Simulation summary

monoclinic hafnia, Sc_Hf-Li_i complex, defect charge +1, electron spin 1/2, point symmetry ~C1 by PBEsol on HSE06 geometries -> net spin on all the Hf atoms -0.04 electrons, net spin on all the Li atoms 0.00 electrons, net spin on all the O atoms 1.05 electrons, net spin on all the Sc atoms -0.01 electrons
HfSiO4 (space group I41/amd), vacancy of Si, charge +2, spin 2, about Cs symmetry by HSE06 hybrid DFT (remark: a lower, rearranged state exists; the state is in doubt) -> net spin on all the Hf atoms -0.06 electrons, net spin on all the O atoms 4.07 electrons, net spin on all the Si atoms -0.01 electrons